Computed values

| Compound | Space group | System | Method | Remark | Result |
|---|---|---|---|---|---|
| TiAl2 | I41/amd | at 300 K | r2SCAN | metallic, and in good metals electrons carry most of the heat; the lattice part leaves out scattering by electrons, so may be too high | κe (Wiedemann–Franz, 300 K) 43 W m⁻¹ K⁻¹; κ_lat 21 W m⁻¹ K⁻¹; phonon thermal conductivity of the isotopically pure crystal 23 W m⁻¹ K⁻¹; polycrystalline lattice thermal conductivity (100 nm grain size) 15 W m⁻¹ K⁻¹; thermal diffusivity of the lattice 9.3 mm²/s; constant-volume heat capacity 2.30 MJ/(m³ K); anharmonic phonon line width in % of frequency (heat-capacity-weighted average) 0.35 |
| BST 50/50 | I4mm, tetragonal | Ba 3d5/2 core-level photoemission | HSE06 | - | binding energy relative to the valence band maximum 772.25 eV |
| PrRh3B2 | P6/mmm | - | r2SCAN | - | superconducting Tc at mu* = 0.10 in the absence of 4f moments 8.2 K; superconducting Tc at mu* = 0.16 in the absence of 4f moments 5.0 K |
| ordered Ge₀.₂₅Si₀.₇₅O₂ | P3₂21, trigonal | - | r2SCAN | - | specific heat at constant volume at 298 K 0.645 J/(g K) |